Calculated properties

N1 Ru2 in R-3m, at 8 GPa / r²SCAN+SOC / volume 10.7 Å³ per atom
rock-salt BaO in Fm-3m, +1% biaxial strain in the (110) plane / AK13 / calculated smallest direct gap 3.525 eV [measured: unstrained BaO (NaCl type, Fm-3m): smallest direct gap 3.98 eV (single crystal, 2 K, direct gap at X point)]
Hf2MoRu in P4/mmm / r²SCAN / volume 17.5 Å³ per atom
Cu3Au-type TiPt₃, +1% uniaxial strain along [111] / PBEsol / calculated band gap 0.00 eV